{"formula": "amorphous indium-gallium oxide (1:2 In:Ga)", "case": "random O atom, without defects", "xc": "LAK with a full core hole on r²SCAN geometries", "remark": "such values missed their lab check; a learned potential made the glass", "mean E_onset at the O K edge (8 sites bonded to 2 In + 2 Ga, threshold 0.25 Mb, broadening 1 eV, calibrated to expt. ZnO peak) [eV]": 532.24, "mean E_onset at the O K edge (4 sites bonded to 3 In + 1 Ga, threshold 0.25 Mb, broadening 1 eV, calibrated to expt. ZnO peak) [eV]": 532.02, "mean E_onset at the O K edge (21 sites bonded to 1 In + 2 Ga, threshold 0.25 Mb, broadening 1 eV, calibrated to expt. ZnO peak) [eV]": 532.41, "O K-edge NEXAFS centroid position (528 to 548 eV, broadened by 1 eV, energy axis calibrated on the experimental ZnO peak, mean of 64 absorbing sites) [eV]": 538.65, "center of gravity of the O K-edge absorption spectrum between 528 and 548 eV (broadened by 1 eV, calibrated against the measured peak of ZnO, lowest of 64 sites) [eV]": 537.95, "O K-edge absorption centroid (528–548 eV, 1 eV broadening, calibrated to the measured ZnO peak, maximum over 64 sites) [eV]": 539.51}
{"formula": "[Co(C₅H₇O₂)(H₂O)₄]²⁺(aq) + e⁻ ⇌ [Co(C₅H₇O₂)(H₂O)₄]⁺(aq)", "case": "ligand, in any protonation state: acetylacetonate", "xc": "LC-ωPBE-D3(BJ)/SMD//B3LYP-D4 with no outer waters and a literature proton hydration energy", "remark": "the same calculation in ωB97M-V/SMD missed its lab check; the method's mean absolute error on like measurements is 0.44 V", "standard electrode potential relative to the standard hydrogen electrode (SHE) [V]": 1.73}
{"formula": "bare Pt(111) substrate", "case": "ordered monolayer of the phosphonic acid C18H39O3P (R-PO(OH)2 → RPO3H* + ½ H2, R = octadecyl), 2-molecule cell, 4.28 molecules/nm²", "xc": "BEEF-vdW on rev-vdW-DF2 geometries", "remark": "this kind of calculation missed its lab check; such changes were mostly too negative", "work function change upon coating [eV]": -1.71}
{"formula": "cobalt disilicide (CoSi₂)", "sg": "Fm-3m", "case": "(111) cleavage with W replacing Co atoms at the fracture plane, CaF2-type structure, W areal density 2.05 nm⁻² or 1 per 4 in-plane primitive cells, neutral supercell, cut between layers spaced 1.53 Å, Si outermost on both faces", "xc": "r²SCAN+rVV10 on r²SCAN geometries", "remark": "not checked against measurements", "change in rigid work of separation per W atom relative to the pure crystal [eV]": -0.32, "rigid-block cohesive strength estimated at the separation of maximum traction in r2SCAN [GPa]": 30.4, "peak traction change Δσ_max/σ_max,0 relative to the pure crystal (estimated at the r²SCAN peak opening) [%]": -4.5}
{"formula": "gaseous YCl2(NCO)", "case": "name: dichloro(isocyanato)yttrium", "xc": "G0W0@ωB97X-D3(BJ)//ωB97X-D3(BJ)", "remark": "not checked against measurements", "vertical ionization energy from occupied level 1 (counted from the HOMO, degenerate levels as one) [eV]": 11.2, "vertical ionization energy from occupied level 2 (counted from the HOMO, degenerate levels as one) [eV]": 11.9, "vertical ionization energy from occupied level 3 (counted from the HOMO, degenerate levels as one) [eV]": 12.1, "vertical ionization energy from occupied level 4 (counted from the HOMO, degenerate levels as one) [eV]": 12.5, "vertical ionization energy from occupied level 5 (counted from the HOMO, degenerate levels as one) [eV]": 12.8, "vertical ionization energy from occupied level 6 (counted from the HOMO, degenerate levels as one) [eV]": 15.8}
{"formula": "isolated Ti adatom at the A-type step (square microfacet) of Rh(111)", "xc": "transition-state theory on RPBE with PBEsol's prefactor", "remark": "the same calculation in r2SCAN+rVV10 missed its lab check on barriers", "single-path hop rate of a step-attached adatom along the step foot at 25 °C [s⁻¹]": 110000, "single-path hop rate of a step-attached adatom along the step foot at 100 °C [s⁻¹]": 3.5e+06, "single-path hop rate of a step-attached adatom along the step foot at 250 °C [s⁻¹]": 1.9e+08, "single-path hop rate of a step-attached adatom along the step foot at 400 °C [s⁻¹]": 1.7e+09}
{"formula": "amorphous In-Ga-Zn oxide (In:Ga:Zn = 3:2:1)", "case": "O atom (bonded to 2 In and 1 Ga; 2.91 Å from the defect) at interstitial H (charge -1; as H on metal; nearest metals Ga at 1.6 Å, In at 2.3 Å, Zn at 2.7 Å, In at 2.8 Å and In at 3.3 Å)", "xc": "LAK on r²SCAN geometries", "remark": "such values missed their lab check; a learned potential made the glass; usually not the lowest form at this charge; the sign means little, as η is near 1", "C_Q (e²qQ/h) of ¹⁷O [MHz]": 4.47}
{"formula": "α-quartz SiO₂(10-10) bearing 7.6 vicinal Si-OH per nm²", "case": "surface O atom (bonded to Si, and to In of the adsorbate; accepting an H bond from O; 0.3 Å below the adsorbate-free surface's top heavy atom) beside the adsorbed product of the step O-H* + InMe3 → O-InMe2* + CH4, adsorbate coverage of 0.76 per nm²", "xc": "r²SCAN on r²SCAN+rVV10 geometries", "remark": "the product may have lower forms", "Bader charge on O in the ground state [e]": -1.51, "Bader charge on O in the core-hole state, including the charge of the hole [e]": -0.86}